DFT results

| Compound | Method | Remark | Result |
|---|---|---|---|
| TeO<sub>2</sub>(101)/CaO<sub>2</sub>(001) interface | r²SCAN+rVV10 | - | separation work 0.650 J/m2; minimum interfacial distance 2.23 Å; interface dipole barrier -0.175 eV |
| R-3m Bi2Te2Se(0001) on C2/c BiVO4(010) | r²SCAN+rVV10 | - | separation work 0.309 J/m2; minimum interfacial distance 3.12 Å; interface dipole barrier -0.330 eV |
| AlP(100)/RbNdS<sub>2</sub>(10-14) heterojunction, fit 2 | r²SCAN+rVV10 with HSE06 band edges | 4f levels left out | valence band offset ΔE<sub>v</sub> (positive if lower in RbNdS<sub>2</sub>) -0.623 eV; conduction band offset ΔE<sub>c</sub> (positive if lower in RbNdS<sub>2</sub>) -1.43 eV |
| Cs<sub>2</sub>HgO<sub>2</sub>(110)/CuGaS<sub>2</sub>(101) heterojunction | r²SCAN+rVV10 with HSE06 band edges | - | valence band offset ΔE<sub>v</sub> (positive if lower in CuGaS<sub>2</sub>) -1.18 eV; conduction band offset ΔE<sub>c</sub> (positive if lower in CuGaS<sub>2</sub>) 0.0399 eV |
| PbS(100)/Ba<sub>2</sub>SnO<sub>4</sub>(001) interface | r²SCAN+rVV10 | - | separation work 0.871 J/m2; minimum interfacial distance 2.72 Å; interface dipole barrier 2.03 eV |
| Au(111)/ML SnS<sub>2</sub> junction | r²SCAN+rVV10 | - | unrelaxed separation energy per unit area 0.582 J/m2; interlayer distance 2.57 Å; WF of the contact 5.27 eV; E<sub>vac</sub>(with sheet) − E<sub>vac</sub>(without sheet) -0.138 eV |
| Ag(111) on In2O3(110) (bixbyite structure) | r²SCAN+rVV10 | - | interfacial distance 2.20 Å |
| a-ZrO<sub>2</sub> with an Y<sub>3</sub>Hf metal gate | DFT-r2SCAN | a learned potential made the glass; this method failed a lab check: effective work function on HfO₂ | metal gate effective work function 3.58 eV |